Simulation summary

We ran r²SCAN on In₆O (No. 166) and found that its density is 5.465 g/cm³, its mean distance to the nearest neighbour is 2.375 Å, its lattice constant a is 8.336 Å, its lattice constant c is 21.36 Å and its mean distance from the In site to its first shell of neighbours is 2.848 Å.
We ran HSE06 on Mn3Si2Te6 (P-31c) (at 4.5 GPa) (remark: not the ground state) and found that its net moment is 1.21 μB/atom.
We ran PBEsol on Mg3Hg2Se5 (I-4m2) (-0.75% biaxial strain in the (001) plane) and found that its mean electron mass is 0.09 m_e.
When Mg₂HgS₂Te (No. 8) is calculated with PBEsol, the lowest optical phonon at the zone centre (negative if imaginary) is 34.82 cm⁻¹.
When Ta₂Nb₂MoP₅ (No. 187) (P6̄m2 ordered phase, 20% dissimilar pairs) is calculated with AM05, the computed band gap is 0.00 eV.
We ran PBEsol+D3(BJ) on Mg2SbAs3 (Cmc21) and found that its hole mass (harmonic mean over directions) is 0.191 m_e.
When RbLiCdSe2 (I-4m2) is calculated with SevenNet-0 (machine-learned potential), the bulk modulus is 17 GPa.
When RuGaO4 (P21/c) is calculated with rMS-RPBEl, the net moment is 0.18 μB/atom.
When NaInSnF₆ (No. 149) is calculated with PBEsol (remark: without LO-TO splitting), the top optical phonon is 520 cm-1.
When MnCo₂Al₅ (No. 139) is calculated with PBEsol+DMFT, the largest lasting moment of a d shell in the paramagnet is 1.968 μB and the largest instantaneous moment of a d shell is 2.564 μB.
When C₂₀H₂₀S₂ (No. 2) is calculated with HSE06+D3(BJ), the computed smallest direct gap is 3.503 eV.
When VNi (No. 141) is calculated with MEAM (force field), the lowest optical phonon at the zone centre (negative if imaginary) is 213.5 cm⁻¹.
When Cs₂FeBrF₆ (No. 139) (AFM stacking of FM (001) layers) is calculated with PBEsol (remark: doubtful: the cells may differ in a second way, such as a distortion that only some of them made, so their differences needn't come from the stated change), the volume is 19.8 Å³/atom.
When Ge2SeTe (P21/m) is calculated with HSE06@PBE, the computed band gap is 0.49 eV.
We ran PBEsol on Sn₃Se₄ (No. 12) and found that its energy of formation is -0.38 eV/atom.
We ran r²SCAN on BiAlBr6 (R-3) and found that its onset of strong absorption (10 per μm) is 3.040 eV, its reflectance at 589 nm is 19.62 %, its refractive index at 589 nm is 2.590, its extinction coefficient at 589 nm is 0.000 and its refractive index at 193 nm is 1.304.
When Li4Zn3 (I4/mmm) is calculated with PBEsol, the energy of formation is -0.11 eV/atom.
When RbPaF₆ (No. 67) is calculated with PET-MAD-S 1.6+D3(BJ) (machine-learned potential), the energy of formation is -3.84 eV/atom.
When HfZr₂Ni₄Ge₄ (No. 71) is calculated with LDA, the density of states within about 0.4 eV of the Fermi level is 0.444 states/eV per atom.
When Cd₂Zn₅Te₇ (No. 160) is calculated with r²SCAN, the volume is 30.4 Å³/atom.
When AlNbCN (No. 123) is calculated with PBEsol, the density is 6.037 g/cm³, the mean distance to the nearest neighbour is 2.149 Å, the lattice constant a is 3.056 Å, the lattice constant c is 4.299 Å and the mean distance from the Al site to its 6 nearest neighbours is 2.157 Å.
We ran HSEsol on AgAsSeS (No. 160) and found that its computed smallest direct gap is 1.330 eV.
When COS (No. 160) is calculated with rVV10, the elastic constant C33 is 38.36 GPa, the elastic constant C44 is 2.62 GPa and the Poisson's ratio (Hill average) is 0.286.
When Fe₆GaGe (No. 123) ((001)-plane biaxial strain: +1.5%) is calculated with rSCAN, the net moment is 1.86 μB/atom.